ordered Al0.5Ga0.5 in Cm by r2SCAN meta-GGA (remark: doubtful: two programs disagree under PBEsol) -> mixing enthalpy (reference states: Ga and Al, both in space group R-3m) -40.94 meV atom⁻¹
intermetallic AlGa11 in Cm by GGA-PBEsol (remark: doubtful: the cell and its end members may not have kept one structure) -> mixing enthalpy (reference states: Ga and Al, both in space group R-3m) -2.421 meV atom⁻¹